When Ag3SbTe3 [R-3] is calculated with r2SCAN+rVV10, the mean on site force constant (Ag) is 46 N/m, the mean on site force constant (Sb) is 59 N/m and the mean on site force constant (Te) is 76 N/m.
We ran r2SCAN+rVV10 on TlAgThSe3 [Cmcm] and found that its mean on site force constant (Tl) is 18 N/m, its mean on site force constant (Ag) is 63 N/m, its mean on site force constant (Th) is 157 N/m and its mean on site force constant (Se) is 91 N/m.
When K2TiO3 [Cmcm] is calculated with r2SCAN, the mean on site force constant (K) is 47 N/m, the mean on site force constant (Ti) is 496 N/m and the mean on site force constant (O) is 189 N/m.
When KPt2Se3 (potassium platinum selenide) [R-3m] is calculated with r2SCAN+rVV10, the mean on site force constant (K) is 26 N/m, the mean on site force constant (Pt) is 238 N/m and the mean on site force constant (Se) is 162 N/m.
When Ir4Si5 (iridium silicide) [P2_1/m] is calculated with r2SCAN, the mean on site force constant (Ir) is 260 N/m and the mean on site force constant (Si) is 210 N/m.
When Ti5Ge4 (titanium germanide) [Pnma] is calculated with r2SCAN, the mean on site force constant (Ti) is 164 N/m and the mean on site force constant (Ge) is 173 N/m.
We ran r2SCAN on zirconia [Pnma] and found that its mean on site force constant (Zr) is 360 N/m and its mean on site force constant (O) is 217 N/m.
When Sr3Y(BO3)3 [R-3] is calculated with r2SCAN, the mean on site force constant (Sr) is 109 N/m, the mean on site force constant (Y) is 257 N/m, the mean on site force constant (B) is 621 N/m and the mean on site force constant (O) is 296 N/m.